First-principles data

With DFT (r2SCAN), we obtain for In3GaAsSb3 (Pm, #6) a mean distance from the As site to its 4 nearest neighbours of 2.662 Å.

Calculations on InGa3Al2As6 (indium gallium aluminum arsenide) (Cm, #8) with hybrid DFT (HSE06) yield a mean distance from the As site to its 4 nearest neighbours of 2.493 Å.

Calculations on Ga3Al2N4As (Cm, #8) with DFT (r2SCAN) yield a mean distance from the As site to its 4 nearest neighbours of 2.323 Å.

With DFT (r2SCAN), we obtain for In4N3As (Pm) a mean distance from the As site to its 4 nearest neighbours of 2.536 Å.

With DFT (r2SCAN), we obtain for Hg3AsClI2 (Pm, #6) a mean distance from the As site to its 4 nearest neighbours of 2.545 Å.

With DFT (r2SCAN), we obtain for AuAsO4 (C2/c, #15) a mean distance from the As site to its 4 nearest neighbours of 1.711 Å.

With DFT (r2SCAN), we obtain for In2Al2N3As (C2, #5) a mean distance from the As site to its 4 nearest neighbours of 2.430 Å.

Calculations on GaAlNAs (Cc, #9) with DFT (r2SCAN) yield a mean distance from the As site to its 4 nearest neighbours of 2.418 Å.

With DFT (r2SCAN), we obtain for ordered Ga0.5Al0.5As (C2/m, #12) a mean distance from the As site to its 4 nearest neighbours of 2.469 Å.

With DFT (r2SCAN), we obtain for Al4N3As (Cm, #8) a mean distance from the As site to its 4 nearest neighbours of 2.261 Å.

With DFT (r2SCAN), we obtain for Sn3AsO4F3 (R3, #146) (on the lattice of Sn3PO4F3) (remark: doubtful: two programs disagree under PBEsol) a mean distance from the As site to its 4 nearest neighbours of 1.688 Å.